First-principles data

HSE06 run on Nb8Co (I4/mmm, #139), (1 0 0)-oriented surface, 4.8 Å film (remark: doubtful) finished: work function = 3.67 eV
PBEsol run on Sc3Pd2Zn (P4/mmm, #123), (1 1 0)-oriented surface, 4.7 Å film finished: work function = 3.55 eV
LDA run on monoclinic NiTi, (1 0 0)-oriented surface, 5.6 Å film finished: work function = 3.40 eV
LDA run on CaMg2Cu4 (I4/mcm, #140), (1 0 1)-oriented surface, 11.1 Å film finished: work function = 3.32 eV
PBEsol run on CoVS3 (P21/m), (100) surface, 5.8 Å film finished: work function = 5.62 eV
PBEsol run on DyTiGe, (001) film, about 8 Å thick, with Sc for the outermost Dy finished: work function = 3.30 eV
HSEsol+SOC run on Ni2AgIn2, (0001) film, about 10 Å thick (on the ordered crystal's own axes), with Bi for the outermost In finished: work function = 4.23 eV
LDA run on Rh4PdGa5 (P4/mmm, #123), (1 0 1)-oriented surface, 11.6 Å film finished: work function = 4.22 eV